Simulation summary

r²SCAN gives Al substituting for Si at the coincidence interface of Si-terminated NiSi2(111) with O-terminated α-quartz SiO2(0001) (one solute atom per 0.88 nm², matched at 7:4 surface cells, rotated by 19.1°, SiO2 strained by 2.4% and 2.4%) (remark: this method missed its lab check; an idealized interface, with no sites tried inside the SiO2; the partner has distorted; the conductor would break within itself first; the bare oxygen-rich face may have a lower form) a Rice-Wang ΔW<sub>sep</sub> per solute, solute retained on the cleaved NiSi<sub>2</sub> surface (< 0 embrittling) of 0.63 eV and a ΔW<sub>sep</sub> (solute on the NiSi<sub>2</sub> fracture surface) of 0.11 J/m2.
GGA-PBEsol gives O at the Σ19 (116)[1-10] symmetric tilt grain boundary in bcc W (one solute atom per 0.62 nm²) (remark: only its sign in r2SCAN was checked against measurements) a Rice-Wang change in work of separation per solute atom, solute left in its as-cleaved position (negative if embrittling) of -1.46 eV.
r²SCAN gives As on a Si site at the Si-terminated CoSi<sub>2</sub>(111)/bcc Ta(110) coincidence interface (one solute atom per 1.22 nm², matched at 5:8 surface cells, rotated by 24.7°, Ta strained by 0.5% and -1.5%) (remark: this method missed its lab check; an idealized interface, with no sites tried inside the Ta; the conductor would break within itself first) a Rice-Wang ΔW<sub>sep</sub> per solute, solute retained on the cleaved CoSi<sub>2</sub> surface (< 0 embrittling) of -1.17 eV and a ΔW<sub>sep</sub> (solute on the CoSi<sub>2</sub> fracture surface) of -0.15 J/m2.
RPBE gives niobium at the coincidence-lattice interface of copper (111) with the nitrogen-terminated (111) face of TiN (one solute atom per 0.66 nm², matched at 4:3 surface cells, rotated by 30°, TiN strained by -2.4% and -2.4%) (remark: the same calculation in r2SCAN missed its lab check; an idealized interface, with no sites tried inside the TiN; may depend strongly on the coverage; the two sides sheared, so it depends on the coverage) a solute-induced change in the work of separation per solute atom in the Rice-Wang model, solute on the Cu side after fracture (negative = embrittling) of 2.50 eV.
RPBE predicts that palladium segregated at the Cu(111)∥Ti(0001) coincidence interface (one solute atom per 0.66 nm², matched at 4:3 surface cells, rotated by 30°, Ti strained by -0.6% and -0.6%) (remark: the same calculation in r2SCAN missed its lab check; an idealized interface, with no sites tried inside the Ti; the conductor would break within itself first) has a solute-induced change in the work of separation per solute atom in the Rice-Wang model, solute on the Ti side after fracture (negative = embrittling) of -0.43 eV.
RPBE gives Ta substituting for Al at the coincidence interface of NiAl(110) with Ru(0001) (one solute atom per 0.93 nm², matched at 8:15 surface cells, rotated by 30°, Ru strained by -0.2% and -2.2%) (remark: the same calculation in r2SCAN missed its lab check; an idealized interface, with no sites tried inside the Ru; the conductor would break within itself first) a Rice-Wang ΔW<sub>sep</sub> per solute, solute retained on the cleaved NiAl surface (< 0 embrittling) of 0.24 eV.
GGA-PBEsol gives sulfur segregated at the Mo(110)∥Ti(0001) coincidence interface (one solute atom per 1.05 nm², matched at 15:14 surface cells, rotated by 0.4°, Ti strained by 1.4% and -0.6%) (remark: the same calculation in r2SCAN missed its lab check; an idealized interface, with no sites tried inside the Ti; the partner has distorted; a lower, rearranged form isn't counted) a solute-induced change in the work of separation per solute atom in the Rice-Wang model, solute on the Ti side after fracture (negative = embrittling) of -0.83 eV.
r²SCAN predicts that La located at the Σ7 (321)[-111] symmetrical tilt grain boundary in body-centred cubic Mo (one solute atom per 0.93 nm²) (remark: only its sign was checked against measurements) has a Rice-Wang change in work of separation per solute atom, solute left in its as-cleaved position (negative if embrittling) of -1.95 eV and a W<sub>sep</sub>(segregated) − W<sub>sep</sub>(clean), as-cleaved solute position of -0.34 J/m2.
GGA-PBEsol gives interstitial N at the coincidence interface of tetragonal MoSi2(110) with N-terminated wurtzite AlN(000-1) (one solute atom per 0.71 nm², matched at 4:9 surface cells, rotated by 0.1°, AlN strained by -2.8% and -3.1%) (remark: the same calculation in r2SCAN missed its lab check; an idealized interface, with no sites tried inside the AlN; on the faces it's nearly two separate defects; may depend strongly on the coverage; the conductor would break within itself first; the fracture surfaces are metastable) a Rice-Wang ΔW<sub>sep</sub> per solute, solute retained on the cleaved MoSi<sub>2</sub> surface (< 0 embrittling) of -1.01 eV.
RPBE gives interstitial Cu at the Σ5 (210)[001] symmetric tilt grain boundary in rock-salt TiN (one solute atom per 0.80 nm²) (remark: not checked against measurements) a ΔW<sub>sep</sub> per solute atom (Rice-Wang), solute at the most stable site of either fracture surface, negative for embrittlement of 0.15 eV.
GGA-PBEsol predicts that Sn at the coincidence interface of Mo(110) with β-Si3N4(0001) (one solute atom per 1.05 nm², matched at 15:2 surface cells, rotated by 19.5°, Si3N4 strained by 3.6% and 1.5%) (remark: the same calculation in r2SCAN missed its lab check; an idealized interface, with no sites tried inside the Si3N4; the fracture surfaces are metastable; the parted face has a broken bond, near which the guest sits; includes a transfer of charge that parted faces wouldn't have) has a Rice-Wang ΔW<sub>sep</sub> per solute, solute retained on the cleaved Si<sub>3</sub>N<sub>4</sub> surface (< 0 embrittling) of -1.56 eV.
RPBE predicts that Cu substituting for Mo at the coincidence interface of tetragonal MoSi2(110) with Si-terminated 3C-SiC(111) (one solute atom per 0.71 nm², matched at 4:9 surface cells, rotated by 0.1°, SiC strained by -2% and -2.3%) (remark: the same calculation in r2SCAN missed its lab check; an idealized interface, with no sites tried inside the SiC) has a Rice-Wang ΔW<sub>sep</sub> per solute, solute retained on the cleaved MoSi<sub>2</sub> surface (< 0 embrittling) of -0.82 eV.
r²SCAN gives indium at the coincidence-lattice interface of rhodium (111) with the oxygen-terminated (0001) face of α-quartz SiO<sub>2</sub> (one solute atom per 0.81 nm², matched at 13:4 surface cells, rotated by 13.9°, SiO2 strained by -1.5% and -1.5%) (remark: this method missed its lab check; an idealized interface, with no sites tried inside the SiO2; the host has moments that may be an artifact; the fracture surfaces are metastable; the bare oxygen-rich face may have a lower form) a solute-induced change in the work of separation per solute atom in the Rice-Wang model, solute on the Rh side after fracture (negative = embrittling) of -0.88 eV and a change in work of separation per unit area (solute on the Rh fracture surface) of -0.17 J/m2.
GGA-PBEsol gives Sn solute at the fcc Rh Σ5 (001) twist grain boundary (one solute atom per 0.72 nm²) (remark: only its sign in r2SCAN was checked against measurements) a ΔW<sub>sep</sub> per solute atom (Rice-Wang), solute at the most stable site of either fracture surface, negative for embrittlement of -0.99 eV.
RPBE predicts that Mg on the Al sublattice at the Σ5 (310)[001] symmetric tilt GB of Cu3Au-type Al<sub>3</sub>Sc (one solute atom per 1.06 nm²) (remark: not checked against measurements) has a ΔW<sub>sep</sub> per solute atom (Rice-Wang), solute at the most stable site of either fracture surface, negative for embrittlement of -0.20 eV.
r²SCAN gives Co segregated to the Rh(111)/Ru(0001) coherent interface (one solute atom per 0.75 nm², matched at 1:1 surface cells, rotated by 0°, Ru strained by -0.6% and -0.6%) (remark: this method missed its lab check; an idealized interface, with no sites tried inside the Ru; the host has moments that may be an artifact; the conductor would break within itself first) a solute-induced change in the work of separation per solute atom in the Rice-Wang model, solute on the Ru side after fracture (negative = embrittling) of 0.67 eV and a change in work of separation per unit area (solute on the Ru fracture surface) of 0.14 J/m2.
r²SCAN gives carbon segregated at the Ru(0001)∥TiN(001) coincidence interface (one solute atom per 1.01 nm², matched at 16:11 surface cells, rotated by 4.3°, TiN strained by 3.1% and -0.2%) (remark: this method missed its lab check; an idealized interface, with no sites tried inside the TiN) a solute-induced change in the work of separation per solute atom in the Rice-Wang model, solute on the Ru side after fracture (negative = embrittling) of -0.74 eV.
r²SCAN+rVV10 gives substitutional Sb on a Si site at the C54 TiSi<sub>2</sub>(001)/bilayer graphene coincidence interface (one solute atom per 0.59 nm², matched at 1:4 surface cells, rotated by 0.1°, graphene strained by -2.8% and -3.4%, with a the shortest axis and c the longest) (remark: the same calculation in r2SCAN missed its lab check; an idealized interface, with no sites tried inside the graphene; the fracture surfaces are metastable) a Rice-Wang strengthening energy per solute atom (negative if embrittling) with the solute on the graphene fracture surface of 3.92 eV and a change in the ideal work of adhesion per unit area, solute on the graphene fracture surface of 1.07 J/m2.
r²SCAN gives C on a Si site at the Si-terminated CoSi<sub>2</sub>(111)/N-terminated wurtzite AlN(000-1) coincidence interface (one solute atom per 1.10 nm², matched at 9:13 surface cells, rotated by 13.9°, AlN strained by 0.7% and 0.7%) (remark: this method missed its lab check; an idealized interface, with no sites tried inside the AlN; may depend strongly on the coverage; the conductor would break within itself first; includes a transfer of charge that parted faces wouldn't have) a Rice-Wang ΔW<sub>sep</sub> per solute, solute retained on the cleaved AlN surface (< 0 embrittling) of -2.02 eV and a ΔW<sub>sep</sub> (solute on the AlN fracture surface) of -0.29 J/m2.
RPBE predicts that the Rh(111)/Si-terminated 3C-SiC(111) coincidence interface containing Sn (one solute atom per 0.75 nm², matched at 4:3 surface cells, rotated by 30°, SiC strained by 0.7% and 0.7%) (remark: the same calculation in r2SCAN missed its lab check; an idealized interface, with no sites tried inside the SiC; the conductor would break within itself first; includes a transfer of charge that parted faces wouldn't have) has a Rice-Wang ΔW<sub>sep</sub> per solute, solute retained on the cleaved SiC surface (< 0 embrittling) of -0.83 eV.
GGA-PBEsol gives Ta substituting for Si at the coincidence interface of Si-terminated CoSi2(111) with N-terminated WC-type TaN(0001) (one solute atom per 0.86 nm², matched at 7:12 surface cells, rotated by 10.9°, TaN strained by -2.2% and -2.2%) (remark: the same calculation in r2SCAN missed its lab check; an idealized interface, with no sites tried inside the TaN; a lower structure may exist; the clean interface may be only metastable; the conductor would break within itself first; the fracture surfaces are metastable) a Rice-Wang ΔW<sub>sep</sub> per solute, solute retained on the cleaved TaN surface (< 0 embrittling) of -0.05 eV.
RPBE predicts that yttrium segregated at the Mo(110)∥TiN(001) coincidence interface (one solute atom per 0.84 nm², matched at 12:10 surface cells, rotated by 26.2°, TiN strained by -1.9% and -4.1%) (remark: the same calculation in r2SCAN missed its lab check; an idealized interface, with no sites tried inside the TiN; the fracture surfaces are metastable) has a solute-induced change in the work of separation per solute atom in the Rice-Wang model, solute on the Mo side after fracture (negative = embrittling) of -1.49 eV.
r²SCAN gives Ru at the coincidence interface of Mo(110) with Si-terminated 3C-SiC(111) (one solute atom per 0.84 nm², matched at 6:5 surface cells, rotated by 19.5°, SiC strained by 2.3% and 0.2%) (remark: this method missed its lab check; an idealized interface, with no sites tried inside the SiC) a solute-induced change in the work of separation per solute atom in the Rice-Wang model, solute on the Mo side after fracture (negative = embrittling) of -0.21 eV and a change in work of separation per unit area (solute on the Mo fracture surface) of -0.04 J/m2.
r²SCAN predicts that the Ru(0001)/β-Si<sub>3</sub>N<sub>4</sub>(0001) CSL heterointerface containing Mo (one solute atom per 1.58 nm², matched at 25:3 surface cells, rotated by 30°, Si3N4 strained by 2.6% and 2.6%) (remark: this method missed its lab check; an idealized interface, with no sites tried inside the Si3N4; the fracture surfaces are metastable; includes a transfer of charge that parted faces wouldn't have) has a Rice-Wang ΔW<sub>sep</sub> per solute, solute retained on the cleaved Si<sub>3</sub>N<sub>4</sub> surface (< 0 embrittling) of 1.70 eV and a ΔW<sub>sep</sub> (solute on the Si<sub>3</sub>N<sub>4</sub> fracture surface) of 0.17 J/m2.